According to DFT-LDA, the Ca-La-Co-Ni compound Ca2La4Co3Ni [Cm] (remark: doubtful: it includes the strain energy of another functional's geometry) has an energy of mixing from CaLa2Ni2 and CaLa2Co2 in the Cmmm structure of -1.222 meV/atom.